Computed values

compound	symmetry	method	result
CsLuP2Se7	C2	r2SCAN+rVV10 shifted to the HSE06 gap	n (λ = 589 nm, E nearly ⊥ ab) 2.52; b-axis refractive index at 589 nm 2.57; refractive index at 589 nm in a direction 4° from the a axis 2.69
BiGa3(BO3)4	R32	r2SCAN shifted to the HSE06 gap + SOC	ordinary refractive index at 589 nm 1.98; RI at 589 nm (along c) 1.90
zinc tetrafluoroborate	C2/m	r2SCAN+rVV10 shifted to the HSE06 gap	b-axis refractive index at 589 nm 1.36; principal index of refraction at λ = 589 nm with vibration direction 40° from c 1.38; refractive index at 589 nm in a direction 29° from the a axis 1.40
Mn2FeV3(PO4)6	P1	r2SCAN+U shifted to the HSE06 gap	principal index of refraction at λ = 589 nm with vibration direction 27° from c 1.52; RI at 589 nm (vibration direction 57° from b) 1.75; refractive index at 589 nm in a direction 25° from the a axis 1.91
BaAsF5	Pbcm	r2SCAN shifted to the HSE06 gap	index of refraction along a at a wavelength of 589 nm 1.57; b-axis refractive index at 589 nm 1.57; RI at 589 nm (along c) 1.62
tin sesquiselenide	Cc	r2SCAN+rVV10 shifted to the HSE06 gap	b-axis refractive index at 589 nm 2.83; refractive index at 589 nm in a direction 17° from the a axis 3.42; principal index of refraction at λ = 589 nm with vibration direction 36° from c 3.90
Cs2KMg2F7	I4/mmm	r2SCAN shifted to the HSE06 gap	ordinary refractive index at 589 nm 1.50; RI at 589 nm (along c) 1.49
N2TeS2	C2/m	r2SCAN+rVV10 shifted to the HSE06 gap	index of refraction at 589 nm for light polarized perpendicular to the ab-plane 2.90; b-axis refractive index at 589 nm 4.20; index of refraction along a at a wavelength of 589 nm 4.20